Simulation summary

Σ9 (221)[1-10] symmetric tilt grain boundary in bcc W
functional: r²SCAN + Landauer transport
remark: this method missed its lab check; may not be converged
specific resistance: 1.84 fΩ m²
mean electron reflection probability: 60.5 %
Landauer conductance per area: 0.3285 ×10¹⁵ S/m²

beta-Si₃N₄, As_Si defect, charge -2, spin 1/2, about C1 symmetry, nucleus: Si with 4 N at 1.70 to 1.75 Å, 2.7 Å from the atom with the most spin
functional: r²SCAN on HSE06 geometries
remark: this charge is never the stable one; the isotropic part lacks core polarization
isotropic ²⁹Si hyperfine coupling a: -13.0 MHz
axial ²⁹Si hyperfine coupling b (A∥ = a + 2b): -1.44 MHz

one Pt atom on free-standing monolayer 1H-MoS2 with three empty S columns about one ring, where it lands
functional: r²SCAN+rVV10
remark: this method missed its lab check
distance from the sheet's mid-plane: 1.69 Å

reaction Ru(dmbd)(CO)3* → Ru(dmbd)(CO)2* + CO* on Ru(0001) precovered with 1.3 dmbd per nm², 1.59 nm² cell, dmbd: 2,3-dimethylbutadiene
functional: harmonic transition-state theory on r²SCAN+rVV10//rev-vdW-DF2
remark: the same calculation in rev-vdW-DF2 missed its lab check on clean surfaces' barriers; may be too fast, as any rise to the separated fragments isn't counted
log10 of the reaction probability per collision from the gas (300 °C, if the layer doesn't block it): 0.0

the reaction Co(CO)3(NO)(g) + 2 SiH3N(CH3)2(g) → CoSi2(s) + CH3NCH2(g) + HCN(g) + 4 CO(g) + 6 H2(g) + 1/2 N2(g)
functional: optB88-vdW//rev-vdW-DF2
remark: this method missed its lab check, putting depositions too far uphill
electronic reaction energy: 4.59 eV
reaction free energy with each gas at 1 bar (200 °C): -2.32 eV
reaction free energy with each gas at 1 bar (300 °C): -3.52 eV
reaction free energy with each gas at 1 bar (400 °C): -4.73 eV

amorphous HfO2 with 6.7 OH per nm², reaction Ru(tmm)(CO)3 → Ru(tmm)(CO)2* + CO (Ru(tmm)(CO)3 = tricarbonyl(trimethylenemethane)ruthenium), 1.19 nm² cell, gas at 10 Pa
functional: transition-state theory on r²SCAN+rVV10
remark: not checked against measurements; one patch of a glass that a learned potential made; with estimated vibrations
Arrhenius activation energy of desorption of the gaseous product (250 °C): 0.36 eV
log10 of the prefactor of desorption of the gaseous product in s⁻¹ (250 °C): 13.9
log10 of the rate constant of desorption of the gaseous product in s⁻¹ (250 °C): 10.4

α-quartz SiO₂ (space group No. 154), As_Si-N_O, charge +1, spin 1/2, about C1 symmetry, nucleus: O with 1 Si at 1.67 Å and 1 As at 1.68 Å, 2.78 Å from the atom with the most spin
functional: r²SCAN on HSE06 geometries
quadrupole coupling eQVzz/h of ¹⁷O: -8.54 MHz
net spin on the atom (in its Voronoi cell): 0.021 electrons

amorphous HfO2 between TaN(001) electrodes with 4.8 more O per nm², O atom (bonded to 2 Ta at 2.01 to 2.09 Å and 1 Hf at 2.14 Å; 1.7 Å into the amorphous HfO2 from the electrode's outer plane) in a stack
functional: PBEsol ΔSCF on r²SCAN geometries
remark: atoms' shifts narrowly missed their lab check; one small model of the interface; the stack has a lower, rebuilt form; the oxide's binding energies are probably too high
core-level O 1s binding energy (from the Fermi level, calibrated to one measured line): 530.81 eV

tetragonal Al₃Nb (space group No. 139), 0.2 at% Nb above stoichiometry, D0_22 (tI8) polymorph
functional: r²SCAN + transition-state theory with r²SCAN vibrations
remark: this method missed its lab check on diffusion in compounds; leaves out a mechanism that could be faster; a lower path may exist
Arrhenius activation energy at 300 °C of the net-transport (not tracer) diffusivity of Al (along c): 2.94 eV
log10 of the net-transport (not tracer) diffusivity of Al in cm²/s at 100 °C (along c): -41.2
log10 of the net-transport (not tracer) diffusivity of Al in cm²/s at 300 °C (along c): -27.4
log10 of the net-transport (not tracer) diffusivity of Al in cm²/s at 400 °C (along c): -23.5
prefactor of the net-transport (not tracer) diffusivity of Al (along c): 0.03 cm²/s
activation volume of the net-transport (not tracer) diffusivity of Al (along c): 0.96 atomic volumes

amorphous In-Ga-Zn-O (In:Ga:Zn = 2:1:1), O atom (bonded to 1 Ga and 2 Zn; to 1 In, 1 Ga and 2 Zn without the defect; 3.62 Å from the defect) at an O vacancy (charge +2; the missing O was bonded to 2 In and 1 Ga; nearest metals In at 2.2 Å, Ga at 2.7 Å, Zn at 2.7 Å, In at 2.7 Å and Zn at 3.0 Å)
functional: DFT (r2SCAN)
remark: such values missed their lab check; a learned potential made the glass
quadrupole coupling C_Q of ¹⁷O: -3.79 MHz
field-gradient asymmetry η: 0.28

gas-phase dissociative electron attachment e⁻ + APTES → Si(OEt)3 + NH2CH2CH2CH2⁻, parent molecule: (3-aminopropyl)triethoxysilane
functional: PBE0-D3(BJ)//ωB97X-D3(BJ)
remark: not checked against measurements
thermochemical threshold energy at 0 K: 3.78 eV

Rh_i in a-SiN:H ([H] = 20 at.%), q = +3, E_F = E_g/2 above the VBM, average of the lowest-energy sites of all cells
functional: PBEsol on r²SCAN geometries
remark: not checked against measurements; the glass is a bond-switching model; the glass settled further in some cells; the guest binds to a flaw of the glass in some cells
solution energy (against bulk Rh): 5.89 eV
solution energy (against a free Rh atom): -0.79 eV

P at the Σ5(001) twist GB in fcc Cu, replacing Cu, 3.13 solute atoms per nm²
functional: LAK + Landauer transport
remark: the same calculation in r2SCAN missed its lab check on pure metals' clean boundaries; the solute changed the boundary's structure; may not be converged
specific resistance added to the clean boundary's: 0.415 fΩ m²
specific resistance: 0.571 fΩ m²
mean electron reflection probability: 38.6 %
Landauer conductance per area: 0.6768 ×10¹⁵ S/m²

reaction 3 Ir(acac)3(g) + 5 SiH3CH3(g) → Ir3Si5(s) + 9 CH3CHCH2(g) + 9 CH2CO(g) + 1/4 C2H4(g) + 9/2 CO2(g) + 10 H2(g), acac: acetylacetonate
functional: ωB97M(2) with measured sublimation enthalpies and rev-vdW-DF2's formation energy of the solid
remark: the same calculation in ωB97M-V missed its lab check
reaction enthalpy at 298 K: 11.29 eV

amorphous InGaZnO4 of low density (5.53 g/cm³), Ga atom (bonded to 4 O; 3.93 Å from the defect) at an O vacancy (charge +2; the missing O was bonded to 2 In, 1 Ga and 1 Zn; nearest metals Ga at 2.2 Å, In at 2.3 Å, In at 2.6 Å, Zn at 3.7 Å and Zn at 3.7 Å)
functional: DFT (r2SCAN)
remark: not checked against measurements; a learned potential made the glass; includes a lasting rearrangement of the glass; without the cell's charged background, about 0.2 eV higher per unit of positive charge; with the core hole its sign may differ
initial-state Ga 1s binding-energy shift (relative to its element's mean in the defect-free film): -0.30 eV
initial-state Ga 1s binding-energy shift (relative to the same atom without the defect): -0.46 eV

Ti-doped polar orthorhombic Hf₀.₅Zr₀.₅O₂ (Pca2₁) with Ti on 12.5% of cation sites, fully relaxed Hf₁₄Zr₁₄Ti₄O₆₄ supercell, one special quasi-random structure
functional: DFT (r2SCAN)
mean static permittivity (at fixed strain): 29.3
static permittivity along the long axis a (at fixed strain): 23.5
static permittivity along b (at fixed strain): 32.0
static permittivity along the polar axis c (at fixed strain): 32.5

HF on hydroxylated m-ZrO₂(1̄11) (2.3 terminal OH, 2.3 bridging OH, 2.3 H₂O per nm²), molecularly adsorbed at 0.75 per nm²
functional: ωB97M-V//r²SCAN+rVV10
remark: not checked against measurements; at best metastable, as a reacted form is lower in r2SCAN+rVV10
adsorption energy (negative if bound): -0.73 eV

gas-phase ion-pair formation e⁻ + Pt(MeCp)Me → Pt(MeCp)⁺ + CH3⁻ + e⁻
functional: PBE0-D3(BJ)//ωB97X-D3(BJ)
remark: not checked against measurements; a ground state's spin is unsure
thermochemical threshold energy at 0 K: 9.68 eV

the reaction Al(N(CH3)2)2(Cp)* → Al(N(CH3)2)(Cp)* + N(CH3)2* on Al-terminated γ-TiAl(110)
functional: harmonic transition-state theory on r²SCAN+rVV10//rev-vdW-DF2
remark: the same calculation in rev-vdW-DF2 missed its lab check on barriers; the slab's lower magnetic state isn't used
log10 of the forward rate constant in s⁻¹ (200 °C): 8.8
log10 of the forward rate constant in s⁻¹ (300 °C): 9.5
log10 of the forward rate constant in s⁻¹ (400 °C): 10.1
log10 of the backward rate constant in s⁻¹ (300 °C, per site at unit coverages): 5.5
log10 of the reaction probability per collision from the gas (300 °C): 0.0

product complex (PC) for the ligand exchange TiBr₄(g) + Al(CH₃)₃(g) → Ti(CH₃)Br₃(g) + Al(CH₃)₂Br(g), multiplicity: singlet
functional: ωB97X-D3(BJ)
entropy at 298 K and 1 bar relative to the separated reactants: -159.1 J/(mol K)
Br-Al distance (additional bond between the two reactants): 2.45 Å
Br-Al Mayer bond order (additional bond between the two reactants): 0.58
total Hirshfeld charge on the first reactant's atoms: 0.01 e

freestanding Hf₀.₅Zr₀.₅O₂ membrane with (101) faces and 12 cation layers, derived from the polar oIII polymorph (Pca2_1), polar axis along c, alternating Hf and Zr planes, clean surfaces
functional: r²SCAN+rVV10
remark: not checked against measurements
energy of the crystal that it was cut from relative to the bulk monoclinic (P21/c) phase: 38.7 meV per cation

Ni/Mo(110) (single adatom), not reacted with the substrate
functional: RPBE
remark: the same calculation in r2SCAN+rVV10 missed its lab check
binding energy against the free atom (positive if bound): 4.10 eV

the reaction CH3C* → CH3* + C* on Si-terminated NbSi2(10-12)
functional: RPBE//rev-vdW-DF2
remark: the surface itself rearranges
activation barrier from the adsorbed reactant: 2.19 eV

Mo + Br dissociation channel of the isolated MoBr molecule
functional: ωB97M-V//ωB97X-D3(BJ)
remark: not checked against measurements; includes a large, rough spin-orbit shift
bond dissociation energy at 0 K: 3.21 eV